{"compound": "(101) face of α-cristobalite (SiO2) bearing 4.9 single silanols (≡Si–OH) per square nanometre", "system": "reaction O-Ga(NMe2)2* + H2O → O-Ga(NMe2)(OH)* + HNMe2 (co-reactant's ligand exchange; following O-H* + Ga(NMe2)3 → O-Ga(NMe2)2* + HNMe2; the grafted Ga is bonded to one O and one OH of the surface), calculated in a cell of 1.63 square nanometers", "method": "RPBE//r²SCAN+rVV10", "remark": "r2SCAN+rVV10 missed its lab check on barriers; a barrierless path may exist", "E_a (from the adsorbed state) [eV]": 0.16, "transition-state energy relative to the separated reactants [eV]": -0.26, "reverse barrier from the adsorbed products [eV]": 0.86, "overall barrier E_b (biggest climb from any state to a downstream state, up to and including desorption) [eV]": 0.62}
{"compound": "Ge(110), with one H on each top Ge atom", "system": "etch step (*Ge)(*GeH)2Ge• + CF3I(g) → (*Ge)(*GeH)2GeI + CF3(g) (the dangling bond taking I from CF3I), 1.36 nm² cell", "method": "r²SCAN+rVV10", "remark": "this method missed its lab check on barriers; no saddle was found; semilocal DFT tends to lower or remove radicals' barriers; the barrier from the intact adsorbed state is unknown", "activation barrier with respect to the path's initial configuration [eV]": 0.00, "max(E_later − E_earlier) over all pairs of states on the reaction pathway, desorption included [eV]": 0.17}